Computed values

BEEF-vdW run on Mo2Ru3Co3 intermetallic [#38], neutral Mo-on-Co antisite defect (site 2 of 2), supercell of 32 atoms finished: electronic density of states near the Fermi level (within about 0.4 eV) = 0.984 states/eV per atom
r2SCAN+SOC run on Pd7Au3Zn2 [Fmmm] finished: electronic density of states near the Fermi level (within about 0.4 eV) = 0.657 states/eV per atom
hybrid DFT (HSE06) run on SnPbSSe(010) surface [#8], thickness t = 6.3 Å finished: mean distance to the closest neighbouring atom = 2.633 angstrom, slab thickness d between the centres of the outermost atoms = 4.127 angstrom, separation of the closest pair of atoms = 2.392 angstrom
DFT (PBEsol) run on Ba2MgZn3Al4 intermetallic [#115], neutral interstitial Al, supercell of 30 atoms finished: electronic density of states near the Fermi level (within about 0.4 eV) = 0.415 states/eV per atom